4H-CSi, Pt_i center, neutral defect in the 4H polytype; r2SCAN; distance from Pt to Si (the 2nd nearest Si) 2.26 Å; stretching force constant between Pt and Si (the 2nd nearest Si) 13.3 eV/Å²; distance from Pt to Si (the 3rd nearest Si) 2.29 Å; stretching force constant between Pt and Si (the 3rd nearest Si) 11.5 eV/Å²